{"compound": "the gas-phase protolysis SiF4 + HBr → SiBrF3 + HF", "method": "PW6B95-D3(BJ)//ωB97X-D3(BJ)", "reaction enthalpy ΔHr (298 K) [kJ/mol]": 64.4}
{"compound": "alpha-Al2O3", "space_group": "R-3c", "system": "As on O's site, net spin 0 μB at charge +1 and 1 μB at charge 0", "method": "DD-r2SCAN", "(+1/0) level relative to the valence band maximum [eV]": 4.78, "(+1/0) level's depth below the conduction band minimum [eV]": 5.37}